## Bi3AgSe6 (No. 2)
DFT-r2SCAN results
N(E) within ~0.2 eV of E_F: 0.277 states/eV per atom

## Zr2SeS (No. 74)
DFT-r2SCAN results
N(E) within ~0.2 eV of E_F: 0.703 states/eV per atom

## PtTa (No. 63), +1.5% equibiaxial strain in (010)
r2SCAN+SOC results
N(E) within ~0.2 eV of E_F: 0.736 states/eV per atom
Fermi-surface average of v_F: 3.244 10⁵ m/s
E_strain: 8.701 meV atom⁻¹
⟨σ_∥⟩ (tension positive): 5.670 GPa

## Mo3TiB4 (No. 25), keeping the TiNb3B4 lattice
optB86b-vdW results
N(E) within ~0.2 eV of E_F: 0.441 states/eV per atom

## SrZrAg2Zn2 (P-3m1)
DFT (LDA) results
N(E) within ~0.2 eV of E_F: 0.647 states/eV per atom

## rocksalt GaTe (No. 225), +1.5% equibiaxial strain in (001)
DFT-r2SCAN results
N(E) within ~0.2 eV of E_F: 0.416 states/eV per atom
Fermi-surface average of v_F: 10.77 10⁵ m/s
E_strain: 2.778 meV atom⁻¹
⟨σ_∥⟩ (tension positive): 1.355 GPa

## Ti2Sn (P63/mmc), +3% biaxial strain in the (0001) plane
r2SCAN-L results
N(E) within ~0.2 eV of E_F: 0.652 states/eV per atom
E_strain: 27.82 meV atom⁻¹
⟨σ_∥⟩ (tension positive): 7.732 GPa

## face-centered cubic Pd, under biaxial strain of +1.6% in the (110) plane, other dimensions fixed
DFT-r2SCAN results
N(E) within ~0.2 eV of E_F: 2.238 states/eV per atom
Fermi-surface average of v_F: 2.801 10⁵ m/s
direction-averaged Drude plasma frequency: 7.083 eV
direction-averaged ρλ: 4.591 10⁻¹⁶ Ω m²
E_strain: 9.145 meV atom⁻¹
⟨σ_∥⟩ (tension positive): 5.777 GPa
observed: unstrained Pd (Fm-3m): plasma energy = 5.5 eV

## Ag8CuCo (No. 65)
PBEsol+SOC results
remark: not the ground state
N(E) within ~0.2 eV of E_F: 0.550 states/eV per atom
largest single-site spin moment (m_max): 1.577 μ_B
largest single-atom μ_orb (magnitude): 0.180 μ_B

## CoMgO2 (No. 123)
SOGGA results
remark: not the ground state
N(E) within ~0.2 eV of E_F: 0.994 states/eV per atom
Fermi-surface average of v_F: 1.673 10⁵ m/s
spin polarization ratio near the Fermi energy: -68.52 %
largest single-site spin moment (m_max): 2.044 μ_B

## TiS (No. 187)
vdW-DF2 results
N(E) within ~0.2 eV of E_F: 0.265 states/eV per atom
Fermi-surface average of v_F: 1.955 10⁵ m/s

## Au2Mo3 (No. 139)
DFT-PBEsol results
N(E) within ~0.2 eV of E_F: 0.827 states/eV per atom

## SnPd5 (No. 12)
r2SCAN+SOC results
N(E) within ~0.2 eV of E_F: 0.613 states/eV per atom

## V2Si (No. 140), keeping the Mo2Si lattice
r2SCAN+SOC results
N(E) within ~0.2 eV of E_F: 1.088 states/eV per atom

## Al2Au2Y (No. 139)
r2SCAN+SOC results
N(E) within ~0.2 eV of E_F: 0.472 states/eV per atom

## LiAuCa (No. 44), at 1.5 gigapascals
r2SCAN+SOC results
N(E) within ~0.2 eV of E_F: 0.442 states/eV per atom

## MoPt2-type Pt2V (No. 71), +1% equibiaxial strain in (001)
LAK results
N(E) within ~0.2 eV of E_F: 0.658 states/eV per atom
Fermi-surface average of v_F: 4.850 10⁵ m/s

## PtLa2S (No. 166)
rev-vdW-DF2 results
N(E) within ~0.2 eV of E_F: 0.778 states/eV per atom
Fermi-surface average of v_F: 2.715 10⁵ m/s

## Ga2Au5Ag (No. 139)
DFT-r2SCAN results
remark: doubtful
N(E) within ~0.2 eV of E_F: 0.245 states/eV per atom

## InAgAuPd (No. 119), -3.6% equibiaxial strain in (100)
r2SCAN+SOC results
N(E) within ~0.2 eV of E_F: 0.335 states/eV per atom
Fermi-surface average of v_F: 10.60 10⁵ m/s
E_strain: 18.48 meV atom⁻¹
⟨σ_∥⟩ (tension positive): -5.526 GPa

## LaScS2 (P4/mmm)
SOGGA11 results
N(E) within ~0.2 eV of E_F: 0.600 states/eV per atom
Fermi-surface average of v_F: 6.029 10⁵ m/s

## MnV4W (F-43m)
DFT-HSE06 results
N(E) within ~0.2 eV of E_F: 0.488 states/eV per atom
spin polarization ratio near the Fermi energy: 74.80 %
largest single-site spin moment (m_max): 4.082 μ_B

## CaAg4P2 (Cmmm)
DFT-r2SCAN results
N(E) within ~0.2 eV of E_F: 0.242 states/eV per atom

## ZnMo2Ti3 (No. 123)
DFT-PBEsol results
N(E) within ~0.2 eV of E_F: 1.165 states/eV per atom
direction-averaged Drude plasma frequency: 5.291 eV
ω_p (basal plane): 5.729 eV
free-carrier plasma energy in the c direction: 4.282 eV
direction-averaged ρλ: 7.292 10⁻¹⁶ Ω m²
resistivity–mean free path product in the basal plane: 6.145 10⁻¹⁶ Ω m²

## Sc3Si (No. 194)
DFT-PBEsol results
N(E) within ~0.2 eV of E_F: 1.494 states/eV per atom

## LiIrNb (No. 189), keeping the NbIrZn lattice
SG4 results
remark: doubtful
N(E) within ~0.2 eV of E_F: 0.814 states/eV per atom

## Y2ZrP3 (I4/mmm)
BEEF-vdW results
N(E) within ~0.2 eV of E_F: 0.271 states/eV per atom

## TaZr2SiC4 (No. 156), +1.5% equibiaxial strain in (11-20)
SCAN results
N(E) within ~0.2 eV of E_F: 0.392 states/eV per atom

## PtTe (No. 166), +1.2% axial strain in the [1-100] direction
vdW-DF3-opt1 results
N(E) within ~0.2 eV of E_F: 0.472 states/eV per atom
Fermi-surface average of v_F: 7.886 10⁵ m/s

## AuCa2 (No. 64)
HISS results
N(E) within ~0.2 eV of E_F: 0.590 states/eV per atom

## Ga2Se2Te (No. 71)
HISS results
remark: doubtful
N(E) within ~0.2 eV of E_F: 0.153 states/eV per atom

## AlRh3 (No. 194), keeping the Rh3In lattice
DFT-r2SCAN results
N(E) within ~0.2 eV of E_F: 0.797 states/eV per atom